Calculations on the aqueous conversion of [Mn(OH)(H2O)5]⁺ (octahedral, sextet) to [Mn(OH)(H2O)3]⁺ (tetrahedral, sextet) (water in the balanced reaction taken as liquid) with ωB97M-V/SMD//B3LYP-D4 with no outer waters (remark: not checked against measurements) yield a standard Gibbs free energy change at 25 °C of 22.2 kJ mol⁻¹.
Calculations on the aqueous conversion of [Bi(C6H4O2)(H2O)3]⁺ (square pyramidal, singlet, ligand bound by 2 phenolic O) to [Bi(C6H4O2)(H2O)5]⁺ (capped trigonal prismatic, singlet, ligand bound by 2 phenolic O) (balanced by liquid water; ligand, in any protonation state: catecholate) with ωB97M-V/SMD//B3LYP-D4 with 12 explicit outer waters and a learned potential's vibrations (remark: not checked against measurements; unsure by about 10 kJ/mol) yield a standard Gibbs free energy change at 25 °C of 2.0 kJ mol⁻¹.
Calculations on the aqueous conversion of [MoCl2(OH)4]²⁻ (octahedral, triplet) to [MoOCl2(OH)2]²⁻ (trigonal bipyramidal, singlet) (water in the balanced reaction taken as liquid) with LC-ωPBE-D3(BJ)/SMD//B3LYP-D4 with no outer waters (remark: not checked against measurements) yield a standard Gibbs free energy change at 25 °C of 25.9 kJ mol⁻¹.
Calculations on the aqueous conversion of [Co(NO3)2(H2O)3] (distorted pentagonal bipyramidal, quartet, ligand bound by 4 O) to [Co(NO3)2(H2O)3] (octahedral, quartet, ligand bound by 3 O) (ligand, in any protonation state: nitrate) with ωB97M-V/SMD//B3LYP-D4 with no outer waters (remark: not checked against measurements) yield a standard Gibbs free energy change at 25 °C of 4.5 kJ mol⁻¹.
With LC-ωPBE-D3(BJ)/SMD//B3LYP-D4 with no outer waters, we obtain for the aqueous conversion of [Cd(C2H8N2)(H2O)4]²⁺ (octahedral, singlet, ligand bound by 2 amine N) to [Cd(C2H8N2)(H2O)3]²⁺ (trigonal bipyramidal, singlet, ligand bound by 2 amine N) (balanced by liquid water; ligand, in any protonation state: ethylenediamine) (remark: not checked against measurements) a standard Gibbs free energy change at 25 °C of 3.5 kJ mol⁻¹.
Calculations on the aqueous conversion of [Ce(SO4)(OH)(H2O)6] (dodecahedral, doublet, ligand bound by 1 sulfuryl O) to [Ce(SO4)(OH)(H2O)4] (pentagonal bipyramidal, doublet, ligand bound by 2 sulfuryl O) (balanced by liquid water; ligand, in any protonation state: sulfate) with PBE0-D3(BJ)/SMD//B3LYP-D4 with no outer waters (remark: not checked against measurements) yield a standard Gibbs free energy change at 25 °C of -4.4 kJ mol⁻¹.
With LC-ωPBE-D3(BJ)/SMD//B3LYP-D4 with no outer waters, we obtain for the aqueous conversion of [CoF3(H2O)3] (octahedral, singlet) to [CoF3(H2O)2] (trigonal bipyramidal, quintet) (balanced by liquid water) (remark: not checked against measurements) a standard Gibbs free energy change at 25 °C of -13.6 kJ mol⁻¹.
With LC-ωPBE-D3(BJ)/SMD//B3LYP-D4 with no outer waters, we obtain for the aqueous conversion of [La(OH)3(H2O)4] (roughly pentagonal bipyramidal, singlet) to [La(OH)3(H2O)] (tetrahedral, singlet) (water in the balanced reaction taken as liquid) (remark: not checked against measurements) a standard Gibbs free energy change at 25 °C of -30.4 kJ mol⁻¹.
With r2SCAN-D4/SMD//B3LYP-D4 with no outer waters, we obtain for the aqueous conversion of [In(C5H7O2)(H2O)4]²⁺ (octahedral, singlet, ligand bound by 2 carbonyl O) to [In(C5H7O2)(H2O)5]²⁺ (capped trigonal prismatic, singlet, ligand bound by 2 carbonyl O) (balanced by liquid water; ligand, in any protonation state: acetylacetonate) (remark: not checked against measurements; a structure keeps a stray imaginary mode) a standard Gibbs free energy change at 25 °C of 11.8 kJ mol⁻¹.
Calculations on the aqueous conversion of [TiF3(OH)2]⁻ (trigonal bipyramidal, singlet) to [TiF3(OH)2(H2O)]⁻ (octahedral, singlet) (balanced by liquid water) with LC-ωPBE-D3(BJ)/SMD//B3LYP-D4 with no outer waters (remark: not checked against measurements) yield a standard Gibbs free energy change at 25 °C of 13.4 kJ mol⁻¹.
Calculations on the aqueous conversion of [Zr(H3SiO4)(OH)3(H2O)2] (distorted octahedral, singlet, ligand bound by 1 O, protonated at O ×3) to [Zr(H3SiO4)(OH)3(H2O)] (trigonal bipyramidal, singlet, ligand bound by 1 O, protonated at O ×3) (balanced by liquid water; ligand, in any protonation state: silicate) with ωB97M-V/SMD//B3LYP-D4 with no outer waters (remark: not checked against measurements) yield a standard Gibbs free energy change at 25 °C of 11.6 kJ mol⁻¹.
Calculations on the aqueous conversion of [Si(C4H4O5)(OH)3]⁻ (trigonal bipyramidal, singlet, ligand bound by 1 alcohol O and 1 carboxyl O, protonated at carboxyl O) to [Si(C4H3O5)(OH)2]⁻ (square pyramidal, singlet, ligand bound by 1 alcohol O and 2 carboxyl O) (balanced by liquid water; ligand, in any protonation state: L-malate) with PBE0-D3(BJ)/SMD//B3LYP-D4 with no outer waters (remark: not checked against measurements) yield a standard Gibbs free energy change at 25 °C of 18.9 kJ mol⁻¹.
With PBE0-D3(BJ)/SMD//B3LYP-D4 with no outer waters, we obtain for the aqueous conversion of [B(C3H3O4)(OH)2(H2O)] (tetrahedral, singlet, ligand bound by 1 carboxyl O, protonated at carboxyl O) to [B(C3H3O4)(OH)2] (trigonal planar, singlet, ligand bound by 1 carboxyl O, protonated at carboxyl O) (balanced by liquid water; ligand, in any protonation state: malonate) (remark: not checked against measurements) a standard Gibbs free energy change at 25 °C of -12.7 kJ mol⁻¹.
Calculations on the aqueous conversion of [Co(OH)2(H2O)4]⁺ (octahedral, singlet) to [Co(OH)2(H2O)4]⁺ (octahedral, quintet) with ωB97M-V/SMD//B3LYP-D4 with 12 explicit outer waters and a learned potential's vibrations (remark: not checked against measurements; unsure by about 10 kJ/mol) yield a standard Gibbs free energy change at 25 °C of 25.0 kJ mol⁻¹.
With LC-ωPBE-D3(BJ)/SMD//B3LYP-D4 with no outer waters, we obtain for the aqueous conversion of [Sn(C6H4O2)(H2O)2] (distorted seesaw, singlet, ligand bound by 2 phenolic O) to [Sn(C6H4O2)] (bent, singlet, ligand bound by 2 phenolic O) (balanced by liquid water; ligand, in any protonation state: catecholate) (remark: not checked against measurements) a standard Gibbs free energy change at 25 °C of 8.1 kJ mol⁻¹.
With PBE0-D3(BJ)/SMD//B3LYP-D4 with no outer waters, we obtain for the aqueous conversion of [TiOCl2(H2O)3] (distorted octahedral, singlet) to [TiCl2(OH)2(H2O)2] (octahedral, singlet) (water in the balanced reaction taken as liquid) (remark: not checked against measurements; a structure keeps a stray imaginary mode) a standard Gibbs free energy change at 25 °C of -6.7 kJ mol⁻¹.